We ran ωB97X-D3(BJ) on gaseous ZrCl4(AsH3)⁺ (doublet, cation of: (arsine)tetrachlorozirconium) and found that its Hirshfeld charge on the Zr atom is 0.65 e, its Hirshfeld charge on each Cl atom is -0.08 e, its Hirshfeld charge on the arsine ligand is 0.66 e, its Hirshfeld spin population on the Zr atom is 0.01, its lowest Hirshfeld spin population on one Cl atom is 0.00 and its highest Hirshfeld spin population on one Cl atom is 0.10.